Task: estimate the r2SCAN result for a TaB/diamond(001) Schottky junction.
Answer: interface energy 4.60 J/m^2

Task: estimate the r2SCAN+rVV10 result for 1L-W₀.₇₅Mo₀.₂₅S₂/1L-WTeSe.
Answer: adhesion energy 17.73 meV/Å², separation between the two sheets 3.477 Å and interfacial dipole step ΔV 0.009 eV

Task: estimate the HSE06+SOC result for the interface of Sn₀.₀₉₃₇₅Ge₀.₉₀₆₂₅ with Ge₀.₇₅Si₀.₂₅ on a (110) Ge substrate.
Answer: conduction band lineup (second layer measured from the first layer) 0.115 eV, valence band lineup (first layer measured from the second layer) 0.371 eV, calculated bandgap of the first layer 0.364 eV and calculated bandgap of the second layer 0.850 eV

Task: estimate the HSE06+SOC result for the interface of Cd₀.₉₃₇₅Mg₀.₀₆₂₅S₀.₅₆₂₅Te₀.₄₃₇₅ with InAs on a (110) InAs substrate.
Answer: valence band lineup (first layer measured from the second layer) -0.544 eV, calculated bandgap of the first layer 1.407 eV and calculated bandgap of the second layer 0.300 eV

Task: estimate the r2SCAN result for C49-TiSi2 on Si(110), with segregated Te.
Answer: interface energy 1.44 J/m^2

Task: estimate the r2SCAN result for a-B₀.₈Ta₀.₂O₁.₇/Ga₂AsP (remark: a learned potential made the glass; this method failed its lab check).
Answer: insulator density 3.097 g/cm³ and relative permittivity of the insulating film at optical frequencies 2.491

Task: estimate the r2SCAN+rVV10 result for the Cr₃C₂(100) (Pnma)/Si₃N₄(10-10) (P6₃/m) interface.
Answer: shortest film–substrate distance 1.82 Å and interface dipole barrier -1.58 eV

Task: estimate the r2SCAN+rVV10 with HSE06 band edges result for a film of Bi(0001) on β-gallia-structured Al₂O₃(100).
Answer: electron Schottky barrier 2.50 eV

Q: What does r2SCAN+rVV10 with HSE06 band edges give for the Ba₃V₂O₈(0001) (R-3m)/MoS₂(0001) (P6₃/mmc) heterojunction?
A: The valence band lineup (film measured from the substrate) is 0.11 eV and the conduction band lineup (film measured from the substrate) is 4.00 eV.

Q: What does r2SCAN give for a Cr₃Si/Si(110) Schottky junction, with Zr segregated at the interface?
A: The interface energy is 0.98 J/m^2.

Q: What does r2SCAN+rVV10 with HSE06 band edges give for I41md NbP(101) on I-42d CuPN2(110) (remark: this method failed a lab check: a barrier's change between two metals on one substrate)?
A: The electron Schottky barrier is 1.97 eV and the hole Schottky barrier is 1.32 eV.

Q: What does r2SCAN+rVV10 give for the NiS(02-21) (R3m)/KO(010) (Cmce) interface (remark: this method failed a lab check: work of separation)?
A: The work of separation per unit area is 0.59 J/m^2.